Computed values

DFT (r2SCAN) predicts that an In atom (bonded to 5 O; 2.63 Å from the defect) at an O vacancy holding two H (charge +2; as one H on metal and a hydroxyl; the missing O was bonded to 3 In and 1 Zn; nearest metals In at 1.8 Å, Zn at 2.0 Å, In at 2.4 Å, In at 2.6 Å and Ga at 3.5 Å) in amorphous InGaZnO4 (remark: not checked against measurements; a learned potential made the glass; includes a lasting rearrangement of the glass; without the cell's charged background, about 0.2 eV higher per unit of positive charge; with the core hole its sign may differ) has an In 1s binding energy shift without final-state effects, relative to the In average in the defect-free film of 0.59 eV and an initial-state In 1s core-level binding energy shift relative to the same atom in the defect-free structure of 0.17 eV.

DFT (r2SCAN) gives vacancy-assisted Ag migration in orthorhombic TiSi2 [Fddd] (substituting for Si, as a complex with a vacant Si site, axes ordered a < b < c) a Bader charge on Ag in the most stable configuration of -0.64 e, a m_Ag, lowest-energy state of 0.0 μB, a ΔV_rel (ground state) of 5.9 Å3, a shortest Ag-Si distance in the lowest-energy state of 2.58 angstrom and a shortest Ag-Ti distance in the lowest-energy state of 2.59 angstrom.

r2SCAN+rVV10//PBE0-D3(BJ) gives the gas-phase reaction RuOF → RuF + O (remark: not checked against measurements; a ground state's spin is unsure; spin-orbit coupling is treated only roughly) a reaction enthalpy at 298 K of 540.9 kJ/mol.

DD-r2SCAN gives F on O's site next to a vacancy of O in HfO2 [Pca21] (in its lowest form at each charge) (remark: not checked against measurements) a relaxation volume in charge state -1 with the Fermi level at the valence band maximum of 1.1 Å3, a charge-state -1 relaxation volume, Fermi level pinned to the conduction band edge of -0.7 Å3, a strain derivative of the defect formation energy, dE_f/dε, for biaxial tension in the (001) plane, q = -1, E_F at the VBM of -5 meV/% and a formation energy change per unit tensile strain under [100] uniaxial stress, q = -1, E_F at the valence band maximum of 22 meV/%.

ωB97X-D3(BJ) predicts that gaseous NiI⁻ (triplet, anion of: nickel monoiodide) (remark: a ground state's spin is unsure) has a zero-point vibrational energy of 0.011 eV and a harmonic vibrational frequency of 179 cm-1.

r2SCAN on r2SCAN+rVV10 geometries gives a C atom (in C4HF5, which has no bond to the surface; bonded to 2 F and C; one of 2 alike) of reacted hexafluorobutadiene (split into C4HF5 (with H from the slab, with no bond to the surface) and HF (with H from the slab, with no bond to the surface)) on O-terminated TiN(111) (1 ML of O on the sites of the next N layer, with H on one third of the O atoms) (coverage = 1.08/nm2) (remark: an idealized termination; other products may be lower; a charge-transfer final state, so the main line may lie higher) a Q_Bader of C (final state, incl. core-hole charge) of 0.23 e and an increase in the adsorbate's Bader electron population with the core hole (an overestimate of the charge transfer) of 0.59.

r2SCAN+rVV10 gives t-ZrO2 (space group P42/nmc) co-doped with 6.25% Gd and 3.12% Si on cation sites plus 1.56% compensating V_O per O site (fully relaxed, single Zr29Gd2SiO63 SQS) a mean q_B(Gd) of 2.23 e, a mean q_B(Zr) of 2.69 e, a mean q_B(Si) of 3.30 e and a mean q_B(O) of -1.36 e.

r2SCAN+rVV10 predicts that a free-standing TiO2(001) thin film (rutile, P42/mnm, 16 cation layers) (no adsorbates) (remark: not checked against measurements) has an average bond length in cation layer 7 from the surface (averaged over both surfaces) of 1.946 angstrom and an average bond length in cation layer 8 from the surface (averaged over both surfaces) of 1.948 angstrom.

r2SCAN-D4//ωB97X-D3(BJ) gives the EI fragmentation of gaseous Au(CO) to Au⁺ (Au(CO) + e⁻ → Au⁺ + CO + 2e⁻) (remark: not checked against measurements) a thermochemical threshold E_th(0 K) of 10.69 eV.

RPBE//rev-vdW-DF2 predicts that the reaction Ru(cymene)(chd)* + O* → Ru(cyclo[C(C(CH3)2)CHCHC(CH3)CHCH])(chd)* + OH* on Ru(10-11) (chd: 1,3-cyclohexadiene, cymene: p-cymene) has an activation energy E_a (reference: reactants adsorbed separately) of 1.54 eV.

r2SCAN+rVV10 gives pseudomorphic Ru on Ni(100) (3 monolayers) a WF of 5.15 eV, a minimum interatomic distance between the first monolayer and substrate Ni of 2.58 angstrom, a q_Bader per atom (first layer) of 0.00 e, a magnitude of the Hirshfeld spin population N↑ − N↓ per atom in the top layer of 0.22 μB and a surface-layer d-band centre with respect to the Fermi level of -1.84 eV.

rev-vdW-DF2 predicts that the elementary step TaNF2* → TaNF* + F* on the N-terminated (10-11) surface of ε-phase TaN (remark: this method puts whole depositions too far uphill) has a surface reaction energy ΔE, each adsorbate in its own cell of -0.10 eV.

DFT-PBEsol gives the Σ35 (513)[11-2] symmetric tilt grain boundary in diamond-cubic Si (remark: from thin grains and few k-points, so it can be tenths of an eV off) a calculated band gap of 0.74 eV.

r2SCAN+rVV10 predicts that the polar Pca2₁ phase of Hf0.5Zr0.5O2 with 6.25 cat.% Al and compensating vacancies on 1.56% of O sites (ε = 0% (biaxial), (111) film, Hf15Zr15Al2O63 SQS supercell, uniform P reversal along the tetragonal-mediated path) (remark: the tetragonal structure is distorted) has a volume per cation site at the transition state of 33.61 Å3 and a calculated band gap E_g (at the transition state) of 4.06 eV.

rev-vdW-DF2 predicts that the band of the rock of CH3 bonded to N (the 4th highest in wavenumber of 4 such; one mode per cell) at the reacting site after the step N-H* + SiMe3(NMe2) → N-SiMe2(NMe2)* + CH4 on β-phase Si3N4 (0001) surface with areal densities of 6.0 NH2/nm² and 6.0 NH/nm² (slab model with a cell area of 1.5 nm²) (remark: not checked against measurements; the product may have lower forms) has an IR intensity per cell with the field normal to the surface of 0.2 km/mol.

r2SCAN+rVV10 on rescaled rev-vdW-DF2 geometries predicts that surface-bound atomic sulfur on iridium (100) (most favorable site, 1.7 S atoms nm⁻²) (remark: the same calculation in rev-vdW-DF2 missed its lab check on pure metals; the real surface reconstructs, unlike this one) has a ΔE_S = E(S*) − E(*) − [E(H2S, gas) − E(H2, gas)] of -3.01 eV.